Ag₂InGaTe₄ (I4̄, no. 82) by HSE06+D3 → magnetic moment per atom 0.00 μB/atom
BaMg₂₀B₃₂ (P6/mmm, no. 191) by r2SCAN → magnetic moment per atom 0.00 μB/atom